MoS<sub>2</sub>, two-dimensional (2D) nanosheet, 180°-twisted bilayer, S-on-Mo stacking
functional: HSE06
theoretical E<sub>gap</sub>: 1.78 eV